First-principles data

Formula & Space group & Case & Theory & net magnetic moment μ [μ_B/atom] \\
\hline
SnU & R$\bar{3}$m, #166 & +1.6% uniaxial strain along [0001] & PBEsol & 1.05 \\